- NiCoGeO4 (space group Imma): r2SCAN+U shear modulus G 84 GPa, elastic modulus 222 GPa
- Li3Mn8Ga5 (space group Pm-3m): r2SCAN meta-GGA net magnetic moment μ 0.00 Bohr magnetons per atom
- Y2CoSe2F4 (space group Cm): r2SCAN+rVV10 volume 15.7 Å³ per atom
- Co2Rh3 (01-11) surface (space group P-3m1): r2SCAN meta-GGA workfunction 4.89 eV
- P2SeS4 (space group I-4): TASK computed TASK lowest direct band gap minus fundamental band gap 0.02 eV
- ZrCoRh2 (space group Cmcm), double counting: fixed, bands: r2scan, kelvin: 600: r2SCAN+DMFT at 600 K with a fixed double counting percentage of magnetic-ion-derived states at the poorer edge of the DMFT gap Eg, reported as 0 if Eg is zero or set by a wide band 0.00 %
- Rb3VS4 (space group I-43m): r2SCAN+rVV10 net magnetic moment μ 0.00 Bohr magnetons per atom
- Mn4Fe6O15 (space group C2/c): HSE06 hybrid DFT computed band-gap energy 2.35 eV
- La3MoAs5 (space group Pnma): r2SCAN+rVV10 density 6.31 g/cm³, E_compound − E_competing phases 178 meV/atom, crystal binding energy relative to isolated atoms 4.92 eV atom⁻¹
- TaMoO (space group P21): r2SCAN meta-GGA E_form -1.44 eV atom⁻¹
- FeVO3 (space group P21/c): r2SCAN+U density 5.23 g/cm³, E_compound − E_competing phases 50 meV/atom
- Mn2GeWO6 (space group P-1): HSE06 hybrid DFT net magnetic moment μ 0.00 Bohr magnetons per atom
- Nb2Mn3Te (space group C2): r2SCAN meta-GGA shear modulus G 94 GPa, elastic modulus 225 GPa
- Mg2VO3 (space group C2/m): r2SCAN+U density 4.28 g/cm³, E_compound − E_competing phases 0 meV/atom
- Sc2Ti3IrO12 (space group P312): r2SCAN+U density 5.10 g/cm³, E_compound − E_competing phases 52 meV/atom
- Cr5S6 (space group C2/m): r2SCAN meta-GGA density 4.05 g/cm³, E_compound − E_competing phases 7 meV/atom, crystal binding energy relative to isolated atoms 4.17 eV atom⁻¹, N(EF) 0.32 per eV per atom; vs experiment: Cr5S6 (trigonal, P-31c): density = 4.26 g/cm³
- CoNb2N3 (space group P63/mcm): r2SCAN meta-GGA E_form -0.86 eV atom⁻¹
- Ba2Zn3Se5 (space group Pca21): r2SCAN meta-GGA density 5.03 g/cm³, E_compound − E_competing phases 30 meV/atom, crystal binding energy relative to isolated atoms 3.55 eV atom⁻¹
- ZnAl2TaS6 (space group Cm): r2SCAN+rVV10 E_form -1.19 eV atom⁻¹
- Sn8W8Se41 (space group P1), no spin: r2SCAN+rVV10 density 6.69 g/cm³, crystal binding energy relative to isolated atoms 4.03 eV atom⁻¹, N(EF) 0.024 per eV per atom
- Mn6RhSi (space group Fm-3m): r2SCAN meta-GGA shear modulus G 71 GPa, elastic modulus 153 GPa
- CdGaAlS4 (space group I-4): HSE06 hybrid DFT net magnetic moment μ 0.00 Bohr magnetons per atom
- HgZn4Se5 (space group P21): r2SCAN+rVV10 shear modulus G 25 GPa, elastic modulus 67 GPa
- CrHfNSe2 (space group R-3m): r2SCAN+rVV10 (remark: the magnetic order is undecided) net magnetic moment μ 0.60 Bohr magnetons per atom
- Bi4IrO9 (space group R3): r2SCAN meta-GGA E_form -0.99 eV atom⁻¹
- Cs2AgScF6 (space group Fm-3m): r2SCAN meta-GGA bulk modulus B0 49 GPa
- AlSnF7 (space group C2221): r2SCAN meta-GGA density 4.09 g/cm³, crystal binding energy relative to isolated atoms 4.50 eV atom⁻¹
- Fe2Al2Si3 (space group Pc): r2SCAN meta-GGA (remark: the magnetic order is undecided) net magnetic moment μ 0.00 Bohr magnetons per atom
- Ba2Mn5N5 (space group I4/m): r2SCAN meta-GGA computed band-gap energy 0.00 eV
- YScMnNiIr (space group I4/mmm): r2SCAN meta-GGA maximum local magnetic moment 3.52 μB, magnetisation μ0M 0.00 T, absolute spin polarisation at the Fermi level 0.00 %, energy by which FM order is favored over the best competing order -6 meV per magnetic atom
- CuZr2MoN4 (space group P-1): r2SCAN meta-GGA net magnetic moment μ 0.00 Bohr magnetons per atom
- WMo6Re2C9 (space group P-6m2): r2SCAN meta-GGA bulk modulus B0 385 GPa